Simulation summary

crystal; space group; case; method; remark; result
SrMg4Ge3; P4/mmm; Ba substitutional on Sr (Ba_Sr), 1 in 4; r²SCAN; -; "length of lattice vector a 4.562 Å; c-axis length 8.764 Å; avg. dopant–NN distance (16 neighbors) 3.553 Å; lattice volume change on a per-atom basis 0.932 %"
Rh3Ni(110) surface; Pmmm; 4.3 Å film; LDA; doubtful: the smearing may have much effect on the result; "degree of spin polarisation around E_F -0.78 %; maximum atom-resolved spin moment 0.083 μB"
Ba3Pd2Ga2(100) surface; Immm; 6.5 Å film; GGA-PBEsol; -; work function φ 2.8 eV
Ba2Si; Pnma; (001) surface, 19.9 Å film; r²SCAN; -; "average nearest-neighbor distance 3.316 Å; film thickness (nucleus to nucleus) 18.57 Å; closest atom–atom distance 3.232 Å"
TaPt2(001) surface; I4/mmm; 12.6 Å film; r2SCAN+SOC; -; work function φ 5.4 eV
HfTi3C2N2; R3m; -; MACE-MPA-0 (machine-learned potential); without LO-TO splitting; highest-frequency Γ mode without LO–TO splitting 670 cm^-1
GaAl4N5(100) surface; I-4; 10.4 Å film; HSE; -; "average nearest-neighbor distance 1.862 Å; film thickness (nucleus to nucleus) 9.882 Å; closest atom–atom distance 1.811 Å"
δ′-SrSiO3; P21/c; B substituting for Si (site 1 of 2), 1 in 8; r2SCAN+rVV10; -; "computed largest gap near E_F 4.237 eV; computed energy separation between the highest filled and lowest empty states 1.169 eV"
L12 Pt3Sn; -; -; vdW-DF3-opt2; -; mean density of states in a window of roughly ±0.4 eV centred on E_F 0.347 states/eV per atom
Hf2AgCu; P4mm; -; HSE03; -; mean density of states in a window of roughly ±0.4 eV centred on E_F 0.449 states/eV per atom
CaZnAsCl; -; nanosheet; HSE; -; valence band maximum below the vacuum level 5.3 eV
MgLa2Zn4Si3; C222; Li substitutional on Zn (Li_Zn) (site 1 of 3), 1 in 12; r2SCAN+SOC; -; mean density of states in a window of roughly ±0.4 eV centred on E_F 0.255 states/eV per atom
Mg4MnSTe4; I-4; -; HISS; -; computed E_g 3.2 eV
Pt3Cu2; P-3m1; -; BEEF-vdW; doubtful: it includes the strain energy of another functional's geometry; formation enthalpy -0.1 eV atom⁻¹
Mg2Ni3As; P63/mmc; -; PET-OMat-S (machine-learned potential); -; "elastic constant C44 41.10 GPa; ν_VRH 0.295; longitudinal sound speed in the polycrystalline material 5.538 km s⁻¹; aggregate shear-wave velocity V_S 2.987 km s⁻¹; Debye temperature from elastic wave velocities 414.0 K"
ScNbAs; P4/nmm; Hf substitutional on Sc (Hf_Sc), 1 in 8; HSE; -; substitutional energy 0.3 eV